DFT results

r2SCAN gives an O atom (bonded to 1 In and 2 Ga; 3.95 Å from the defect) at interstitial H (charge -1; as H on metal; nearest metals In at 1.8 Å, Zn at 2.7 Å, Zn at 2.7 Å, Ga at 2.9 Å and Ga at 3.3 Å) in amorphous InGaZnO4 of low density (5.24 g/cm³) (remark: not checked against measurements; a learned potential made the glass; usually not the lowest form at this charge; without the cell's charged background, about 0.2 eV higher per unit of positive charge; with the core hole its sign may differ) an initial-state O 1s binding-energy shift (relative to its element's mean in the defect-free film) of 0.34 eV and an initial-state O 1s binding-energy shift (relative to the same atom without the defect) of -0.04 eV.